First-principles data

At the PET-OMAD-S (machine-learned potential) level, NaAg3ZrSe4 (P-43m) shows a minimum optical phonon frequency ω_min at the Γ point (imaginary modes negative) of 37.23 cm⁻¹. According to AM05, W2B (I4/mcm) (+1.5% biaxial strain in the (110) plane, other dimensions held) has an electronic density of states near the Fermi level (within about 0.2 eV) of 0.589 states/eV per atom. According to rVV10, NbMoS4 (Amm2) has a ΔE_f of -1.06 eV/atom. At the DFT-r2SCAN level, ZrWFe2 (P4/mmm) shows a crystallographic density D_x of 10.78 g/cm3, an avg. NN distance r_NN of 2.638 Å, a lattice parameter along the a axis of 3.057 Å, a c-axis length of 6.377 Å and an average distance from the W site to its 8 nearest neighbors of 2.587 Å. According to HISS, ZnAsTe (Pmn21) has an electronic density of states near the Fermi level (within about 0.2 eV) of 0.347 states/eV per atom. According to DFT (LDA), Au3AsSe4 (P-43m) has a computed electronic band gap of 0.00 eV. According to HSE06+D3(BJ), Sb2AsS2 (C2/m) has a computed electronic band gap of 0.35 eV. According to DFT-HSE06, InGa3NAs3 (Pm) (+2% biaxial strain in the (010) plane) has an electronic density of states near the Fermi level (within about 0.2 eV) of 0.022 states/eV per atom, an E(ε) − E(0) of 9.338 meV/atom and an average in-plane stress (σ_xx + σ_yy)/2 (tensile > 0) of 3.520 GPa.